When Os on Mg's site in MgO [Fm-3m] (charge +1, spin 1/2, about D4h symmetry, nucleus: Mg with 6 O at 2.07 to 2.13 Å, 3.02 Å from the atom with the most spin, mean of 4 alike) is calculated with HSE06, the C_Q(²⁵Mg) is -1.73 MHz, the η is 0.36, the ∫(ρ↑ − ρ↓) dV over the atom's Voronoi cell is 0.002 electrons and the s-orbital spin population in the atom's PAW sphere is 0.001 electrons.